First-principles data

Q: What does r2SCAN + spin-orbit coupling give for Nb$_{5}$B$_{6}$ (Cmmm) (axes labelled so that a is shorter than b) (remark: not checked against measurements)?
A: The a-axis ρ₀λ figure of merit in the constant-mean-free-path approximation is 11.7 ×10⁻¹⁶ Ω m², the product of bulk resistivity and electron mean free path for current along b, with constant mean free path is 12.5 ×10⁻¹⁶ Ω m², the ρ₀λ product along c (constant mean free path approximation) is 14.1 ×10⁻¹⁶ Ω m² and the direction-averaged ρ₀λ product (constant mean free path approximation) is 12.7 ×10⁻¹⁶ Ω m².

Q: What does TASK give for ReCoB (Pnma) (remark: not checked against measurements; the lattice has imaginary phonons at 295 K in one or more functionals)?
A: The a-axis ρ₀λ figure of merit in the constant-mean-free-path approximation is 23.0 ×10⁻¹⁶ Ω m², the product of bulk resistivity and electron mean free path for current along b, with constant mean free path is 8.36 ×10⁻¹⁶ Ω m², the ρ₀λ product along c (constant mean free path approximation) is 16.6 ×10⁻¹⁶ Ω m² and the direction-averaged ρ₀λ product (constant mean free path approximation) is 13.4 ×10⁻¹⁶ Ω m².

Task: estimate the r2SCAN + spin-orbit coupling result for LiIr$_{3}$ (Imm2) (remark: not checked against measurements).
Answer: a-axis ρ₀λ figure of merit in the constant-mean-free-path approximation 5.85 ×10⁻¹⁶ Ω m², product of bulk resistivity and electron mean free path for current along b, with constant mean free path 12.1 ×10⁻¹⁶ Ω m², ρ₀λ product along c (constant mean free path approximation) 9.96 ×10⁻¹⁶ Ω m² and direction-averaged ρ₀λ product (constant mean free path approximation) 8.48 ×10⁻¹⁶ Ω m²

Task: estimate the r2SCAN result for CaCu9Cd2 (P4/mbm) (r2SCAN structure).
Answer: a-axis ρ₀λ figure of merit in the constant-mean-free-path approximation 10.3 ×10⁻¹⁶ Ω m², ρ₀λ product along c (constant mean free path approximation) 13.1 ×10⁻¹⁶ Ω m² and constant-mean-free-path ρλ (harmonic mean over the three principal axes) 11.1 ×10⁻¹⁶ Ω m²

Q: What does r2SCAN + spin-orbit coupling give for YMg$_{2}$Cu$_{9}$ (P6$_{3}$/mmc) (r2SCAN-relaxed structure)?
A: The a-axis ρ₀λ figure of merit in the constant-mean-free-path approximation is 20.0 ×10⁻¹⁶ Ω m², the ρ₀λ product along c (constant mean free path approximation) is 7.89 ×10⁻¹⁶ Ω m² and the constant-mean-free-path ρλ (harmonic mean over the three principal axes) is 13.2 ×10⁻¹⁶ Ω m².

Q: What does r2SCAN give for ZrPtGa (P$\bar{6}$2m) (remark: not checked against measurements; the phonons aren't converged; the lattice has imaginary phonons at 295 K in one or more functionals)?
A: The a-axis ρ₀λ figure of merit in the constant-mean-free-path approximation is 416 ×10⁻¹⁶ Ω m², the ρ₀λ product along c (constant mean free path approximation) is 9.68 ×10⁻¹⁶ Ω m² and the direction-averaged ρ₀λ product (constant mean free path approximation) is 27.8 ×10⁻¹⁶ Ω m².